LuAlSi(1 0 0) (Cmcm), 7.9 Å slab / HSE / calculated band gap 0.00 eV
Fe3Pt2 (I4/mmm) / TM / magnetic moment 1.94 μB/atom
LaYIrGa, slab cut parallel to the (010) plane, approximately 10 Å thick, indexed in the ordered unit cell, with Al on the outermost Ga sites / vdW-DF-C09 / density of states within about 0.2 eV of the Fermi level 0.822 states/eV per atom
CaFeO2Cl(1 0 0) (C2/m), 9.4 Å slab / r²SCAN (remark: not the ground state) / ionization potential 5.42 eV
Ba2Cu2HfS5 (C2/m), neutral S vacancy (next to 1 Cu), 30-atom cell, from the pure elements / r²SCAN+D3(BJ) / formation energy 4.12 eV
Ta4InSe4S4(0 0 1) (F-43m), 10.4 Å slab / r²SCAN / work function 4.69 eV
YHfP2(11-20) (R-3m), 7.6 Å slab / HISS+SOC / work function 3.60 eV
HPN2(1 0 0) (P2_12_12_1), 9.3 Å slab / HISS / ionization potential 7.06 eV
Rh2Sn3(11-20) (P6_3/mmc), 4.2 Å slab / r²SCAN / work function 4.49 eV
MgBeSe2 (Cm) / r²SCAN / formation energy -1.15 eV/atom
BiSF (P6_3mc), neutral V_F defect, periodic cell with 24 atoms / GGA-PBEsol / calculated widest gap near the Fermi level 0.796 eV / calculated gap between filled and empty levels 0.000 eV
Sc4NiCu2Ga(11-20) (R-3m), 9.1 Å slab / HSE / density of states within about 0.2 eV of the Fermi level 0.526 states/eV per atom